{"compound": "a-Al₂O₃/largely disordered BaMo interface", "method": "r²SCAN", "remark": "a learned potential made the glass", "work function of the parted electrode [eV]": 2.367, "unrelaxed work of separation [J/m²]": 2.771}
{"compound": "BiZn on amorphous HfO2", "method": "r²SCAN", "remark": "a learned potential made the glass", "work function of the parted electrode [eV]": 4.146, "unrelaxed work of separation [J/m²]": 0.454}
{"compound": "Sb3Al on amorphous HfO2", "method": "r²SCAN", "remark": "a learned potential made the glass", "work function of the parted electrode [eV]": 4.363, "unrelaxed work of separation [J/m²]": 1.299}
{"compound": "a-HfO₂/crystalline HfMoC₂ interface", "method": "r²SCAN", "remark": "a learned potential made the glass", "work function of the parted electrode [eV]": 3.506, "unrelaxed work of separation [J/m²]": 1.909}